Calculated properties

Task: estimate the r2SCAN result for Na3BeAlSi2O8 in P21212.
Answer: second-order elastic constant C11 131 GPa, second-order elastic constant C12 58.7 GPa, second-order elastic constant C13 53.5 GPa, second-order elastic constant C22 130 GPa, second-order elastic constant C23 53.0 GPa and second-order elastic constant C33 130 GPa